According to LDA, Fe2InY3 (space group P4/mmm) has a density of electronic states g(E) within roughly 0.2 eV on either side of the Fermi level of 1.427 states/eV per atom, a spin polarisation of the electronic states near the Fermi level of -57.76 % and a largest on-site spin moment of 1.497 Bohr magnetons. At the HSE06 level, CrI6Na2Sn (space group R3) shows a largest on-site spin moment of 3.822 Bohr magnetons. According to PET-OMat-S (machine-learned potential), Ta2Nb2AsSb3 (space group Pmm2) has a K_0 of 139 GPa. At the rigid-ion Morse (force field) level, rutile GeO2 (+5.4% shear strain between [001] and [100]) shows a minimum optical phonon frequency ω_min at the Γ point (imaginary modes negative) of 202.8 1/cm.